Simulation summary

[DFT (r2SCAN)] amorphous In-Zn mixed oxide with a molar In-to-Zn ratio of 1:3, Zn atom (bonded to 4 O; 2.48 Å from the defect) at interstitial H (charge -1; as a hydroxyl; nearest metals Zn at 2.3 Å, Zn at 2.4 Å, Zn at 2.5 Å, Zn at 2.5 Å and Zn at 2.5 Å) (remark: not checked against measurements; a learned potential made the glass; it may ionize in a larger cell; metals trap two of the electrons, and in HSE06 such forms are almost never as stable as charge +1; without the cell's charged background, about 0.2 eV higher per unit of positive charge; with the core hole its sign may differ): Zn 1s binding energy shift in the initial-state approximation, relative to the Zn mean in the pristine film = 0.33 eV, Zn 1s binding energy shift in the initial-state approximation, relative to the same atom without the defect = 0.11 eV
[DFT (r2SCAN)] amorphous In-Zn mixed oxide with a molar In-to-Zn ratio of 1:5, Zn atom (bonded to 4 O; 4.00 Å from the defect) at an O vacancy holding two H (charge +2; as one H on metal and a hydroxyl; the missing O was bonded to 2 In and 2 Zn; nearest metals Zn at 1.9 Å, Zn at 1.9 Å, In at 2.6 Å, In at 2.9 Å and Zn at 3.3 Å) (remark: not checked against measurements; a learned potential made the glass; without the cell's charged background, about 0.2 eV higher per unit of positive charge; with the core hole its sign may differ): Zn 1s binding energy shift in the initial-state approximation, relative to the Zn mean in the pristine film = -0.08 eV, Zn 1s binding energy shift in the initial-state approximation, relative to the same atom without the defect = 0.04 eV
[DFT (r2SCAN)] amorphous Ga-Zn oxide (Ga:Zn = 1:2), Zn atom (bonded to 3 O; to 4 O without the defect; 1.95 Å from the defect) at an O vacancy (charge 0; the missing O was bonded to 1 Ga and 3 Zn; nearest metals Zn at 1.4 Å, Ga at 1.7 Å, Zn at 1.9 Å, Zn at 2.4 Å and Zn at 3.4 Å) (remark: not checked against measurements; a learned potential made the glass; with the core hole its sign may differ): Zn 1s binding energy shift in the initial-state approximation, relative to the Zn mean in the pristine film = 0.58 eV, Zn 1s binding energy shift in the initial-state approximation, relative to the same atom without the defect = 0.61 eV
[DFT (r2SCAN)] amorphous indium gallium zinc oxide with an atomic ratio of In:Ga:Zn = 1:3:6, Zn atom (bonded to 4 O; 3.69 Å from the defect) at interstitial H (charge -1; as H on metal; nearest metals Zn at 1.7 Å, Ga at 1.7 Å, Zn at 2.5 Å, Zn at 2.9 Å and Zn at 3.1 Å) (remark: not checked against measurements; a learned potential made the glass; usually not the lowest form at this charge; without the cell's charged background, about 0.2 eV higher per unit of positive charge; with the core hole its sign may differ): Zn 1s binding energy shift in the initial-state approximation, relative to the Zn mean in the pristine film = -0.14 eV, Zn 1s binding energy shift in the initial-state approximation, relative to the same atom without the defect = -0.10 eV
[DFT (r2SCAN)] amorphous Ga-Zn mixed oxide with a molar Ga-to-Zn ratio of 1:1, Zn atom (bonded to 4 O; to 3 O without the defect; 2.82 Å from the defect) at interstitial H (charge -1; as a hydroxyl; nearest metals Zn at 2.2 Å, Zn at 2.3 Å, Zn at 2.4 Å, Zn at 2.5 Å and Zn at 2.8 Å) (remark: not checked against measurements; a learned potential made the glass; metals trap two of the electrons; includes a lasting rearrangement of the glass; without the cell's charged background, about 0.2 eV higher per unit of positive charge; with the core hole its sign may differ): Zn 1s binding energy shift in the initial-state approximation, relative to the Zn mean in the pristine film = -0.12 eV, Zn 1s binding energy shift in the initial-state approximation, relative to the same atom without the defect = -0.70 eV
[DFT (r2SCAN)] amorphous indium gallium zinc oxide with an atomic ratio of In:Ga:Zn = 1:1:4, Zn atom (neighbours O at 1.90, 1.95, 2.04 and 2.09 Å; nearest metal Zn at 2.98 Å), defect-free, quenched sample 6 (remark: not checked against measurements; a learned potential made the glass): Zn 1s binding energy shift in the initial-state approximation, relative to the Zn mean in the pristine film = 0.14 eV